Calculated properties

DD-PBE0 on HSE06 geometries run on 4H-silicon carbide, defect pair of a substitutional Mg impurity at the Si site and a substitutional Ti impurity at the Si site, 4H polytype, charge -1, spin 1/2, on the quasi-cubic site of Si and the quasi-cubic site of Si, about C1 symmetry, nucleus: C with 3 Si at 1.85 to 1.87 Å and 1 Mg at 2.18 Å, with the most spin finished: A_iso(¹³C) = 39.8 MHz, b(¹³C) (where A∥ = a + 2b) = 48.4 MHz, Voronoi atomic spin population ρ = 0.509 electrons